First-principles data

Q: What does PW91 give for rhombohedral BaZrPCl [R3m, rhombohedral]?
A: The V/N is 25.8 A^3/atom.

Task: estimate the LDA result for tetragonal SrFe2PbO6 [P4/mmm, tetragonal].
Answer: V/N 10.7 A^3/atom

Task: estimate the PBEsol result for rutile PtO2 [P4_2/mnm, tetragonal].
Answer: V/N 10.9 A^3/atom

Q: What does PBEsol give for tetragonal Na3Ag2 [P4/mmm, tetragonal]?
A: The V/N is 24.1 A^3/atom.